First-principles data

Si3CGe2 (space group I-4m2), N substituting for C, 1 in 5 by DFT-LDA => lattice constant a 3.637 Å, lattice constant c 15.31 Å, mean distance from the doped site to its 4 nearest neighbours 2.109 Å, change in volume per atom 0.633 %